Task: estimate the PBEsol ΔSCF on r2SCAN+rVV10 geometries result for a C atom (in CH3Al; bonded to 3 H and Al) of reacted AlHMe2 (split into CH3Al (on Co and Si), H (on Co and Si) and CH3 (on Si)) on bare CoSi2(111), ending in a Si-Co-Si trilayer (coverage 0.91 per nm²) (remark: not checked against measurements; other products may be lower).
Answer: core-level C 1s binding-energy shift (relative to C bonded to 3 H and Al in gaseous AlHMe2, after adding the adsorbate-free surface's work function) -1.32 eV

Task: estimate the rev-vdW-DF2//r2SCAN+rVV10 result for MoO2Cl2 adsorbed on a full inhibitor layer of acetic acid (bound by AcOH → C2H3O2* + H*; 3.2 per nm²) on bare C54-TiSi2(001) (1.57 nm² cell) (remark: not checked against measurements; the slab has a lower form).
Answer: molecular ΔE_ads (negative for binding) -1.85 eV

Task: estimate the HSE06 ΔSCF on r2SCAN+rVV10 geometries result for a C atom (bonded to 3 H and N; one of 8 alike) of intact adsorbed Zr(NMe2)4 on bare α-Al2O3(0001) (coverage 0.73 per nm²) (remark: its lab check passed, but had no case like this).
Answer: C 1s core-level binding energy (CLBE, from the surface's pre-adsorption vacuum level, aligned to one measured peak) 290.64 eV

Q: What does HSE06 hybrid DFT give for diffusion of O-site C via O vacancies in ferroelectric orthorhombic HfO₂ (path: the lowest for long-range travel along one line, charge 0) (remark: not checked against measurements)?
A: The Em is 1.54 eV.

Q: What does transition-state theory on optB88-vdW//r2SCAN+rVV10 (no better than guessing on published processes) give for the initial uptake of (1-ethyl-1,4-cyclohexadiene)(ethylbenzene)ruthenium with no inhibitor on clean Ru(0001) slab versus a β-Si₃N₄(0001) slab with mixed termination (6.0 OH + 6.0 NH per nm²) (precursor at 10 Pa) (remark: r2SCAN+rVV10 missed its lab check on sticking probabilities; first steps on ideal surfaces, not a film's selectivity; the limits are for a further step that takes 1 s or no time; the slab has a lower form; this approach missed its lab check on selectivity; uptake on Ru(0001) may be too high; uptake on hydroxylated Si3N4 may be too low)?
A: The lower limit of lg of the ratio of uptake rates, Ru(0001) over hydroxylated Si₃N₄, at 150 °C is 6.8, the lower limit of lg of the ratio of uptake rates, Ru(0001) over hydroxylated Si₃N₄, at 250 °C is 6.7, the lower limit of lg of the ratio of uptake rates, Ru(0001) over hydroxylated Si₃N₄, at 350 °C is 6.6, the upper-bound estimate of the decadic logarithm of the uptake-rate ratio of Ru(0001) to hydroxylated Si₃N₄ at 150 °C is 15.0, the upper-bound estimate of the decadic logarithm of the uptake-rate ratio of Ru(0001) to hydroxylated Si₃N₄ at 250 °C is 15.9 and the upper-bound estimate of the decadic logarithm of the uptake-rate ratio of Ru(0001) to hydroxylated Si₃N₄ at 350 °C is 16.6.

Q: What does harmonic transition-state theory on RPBE//rev-vdW-DF2 give for the surface reaction AlCl₃* + ScBr₃* ⟶ AlBrCl₃* + ScBr₂* on the Al/Sc-terminated Al₃Sc(111) slab (remark: only an estimate, as no saddle converged; further bonds break past the saddle)?
A: The 200 °C forward rate constant per site at unit coverages, log10(k/s⁻¹) is 0.3, the 300 °C forward rate constant per site at unit coverages, log10(k/s⁻¹) is 2.5 and the 400 °C forward rate constant per site at unit coverages, log10(k/s⁻¹) is 4.1.

Task: estimate the harmonic transition-state theory on rev-vdW-DF2 result for Cl loss from Ta(NH₂)Cl₄* to give Ta(NH₂)Cl₃* and Cl* on the N-terminated (101̄1) facet of epsilon-TaN (remark: this method missed its lab check on barriers; a bond is so stretched that an adsorbate may be little more than its pieces).
Answer: log10 of the forward rate constant in s⁻¹ at 200 °C 11.8, log10 of the forward rate constant in s⁻¹ at 300 °C 11.9 and log10 of the forward rate constant in s⁻¹ at 400 °C 12.0

Task: estimate the r2SCAN+rVV10 result for the (110)-oriented surface of P21/c monoclinic Hf₀.₅Zr₀.₅O₂ (with water at a chemical potential of -1.0 eV from a free molecule's energy at 0 K, lowest termination found) (remark: not checked against measurements).
Answer: water coverage 7.9 H2O per nm²

Task: estimate the HSE06-D3(BJ)//r2SCAN+rVV10 result for the etch step HF(g) → F (on 1 W) + H (on 1 O) (HF splitting its H-F bond, starting over W and O) on bare monoclinic WO3(001) (1.08 nm² cell) (remark: not checked against measurements).
Answer: adsorption energy before reaction (negative if bound) -0.54 eV and ΔE from the separated reactants to the product -0.20 eV

Q: What does r2SCAN meta-GGA give for an added oxygen atom in amorphous Ta₃₆Si₁₄N₅₀ (in one cell, at the highest saddle of the easiest endless path, with nearby atoms Si 1.67, Ta 2.02, Ta 2.08 Å away, without zero-point energy) (remark: not checked against measurements; one hop may have a higher saddle; the chain of hops may not join up in DFT; for H in metallic glasses such barriers are mostly above the measured ones; a learned potential made the glass)?
A: The per-atom activation energy of the permeation coefficient with spin-triplet O₂ gas as the reference is -1.87 eV and the Ea for diffusion is 2.15 eV.

Task: estimate the rev-vdW-DF2 result for subsurface interstitial Cl under the Al-terminated θ-CuAl2(001) surface (1.4 Cl atoms/nm², most stable site 2.15 to 4.3 Å deep) (remark: metastable, as a structure with a displaced host atom lies lower).
Answer: ν_min(Cl) (lowest of 3 modes, fixed host) 158 cm-1, Cl vib. freq. (fixed host, 2nd highest of 3 modes) 170 cm-1 and Cl vib. freq. (fixed host, max. of 3 modes) 254 cm-1

Q: What does r2SCAN meta-GGA give for bcc W(100) with an ordered adlayer of one H atom per primitive surface cell (primitive surface cell) (remark: not checked against measurements; the bare face reconstructs in a wider cell; the layer's order was imposed; the layer has no moiré or disorder to scatter from)?
A: The interband share of electron reflection is 0.40.

Q: What does DD-PBE0 on HSE06 geometries give for the Mg–H complex (Mg_{Si}–Hᵢ) in 4H-SiC (4H polytype, charge +1, spin 1, on the quasi-cubic site of Si, about Cs symmetry, nucleus: C with 3 Si at 1.85 to 1.87 Å and 1 Mg at 2.13 Å, with the most spin, mean of 2 alike)?
A: The isotropic ¹³C hyperfine coupling constant is 14.8 MHz, the anisotropic ¹³C HFC A_aniso (A∥ = A_iso + 2A_aniso) is 18.7 MHz and the spin density integrated over the atom's Voronoi cell is 0.397 electrons.

Q: What does PBE0-D3(BJ) give for the gas-phase reaction Hf(tBu)Cl3 → HfHCl3 + Me2C=CH2?
A: The magnitude of the imaginary vibrational frequency at the first-order saddle point is 339 cm-1, the breaking C-H bond length in the transition state is 1.745 Å, the breaking Hf-C bond length in the transition state is 2.531 Å and the transition-state Hf-H bond length (bond being formed) is 1.841 Å.

Task: estimate the r2SCAN meta-GGA result for an O atom (bonded to 2 In and 2 Zn; to 3 In and 1 Zn without the defect; 2.02 Å from the defect) at an O vacancy (charge +2; the missing O was bonded to 2 In and 2 Zn; nearest metals Zn at 2.1 Å, In at 2.4 Å, In at 2.5 Å, Zn at 2.5 Å and In at 3.2 Å) in amorphous InGaZnO_x (In/Ga/Zn molar ratio 3/1/2) (remark: not checked against measurements; a learned potential made the glass; without the cell's charged background, about 0.2 eV higher per unit of positive charge; with the core hole its sign may differ).
Answer: initial-state O 1s core-level shift (CLS) from the mean O binding energy in the defect-free film 0.37 eV and change in the atom's initial-state O 1s binding energy on introducing the defect 0.30 eV

Task: estimate the binary-encounter-Bethe (BEB) theory on Hartree-Fock orbitals with an ωB97M-V threshold result for gaseous MnH(CO) (name: carbonylhydridomanganese) (remark: not checked against measurements; Hartree-Fock's electronic state may differ from DFT's).
Answer: kiz (Maxwellian, Te = 2 eV) 3.7e-16 m³/s, kiz (Maxwellian, Te = 3 eV) 2.1e-15 m³/s, kiz (Maxwellian, Te = 5 eV) 1.1e-14 m³/s and kiz (Maxwellian, Te = 10 eV) 4.8e-14 m³/s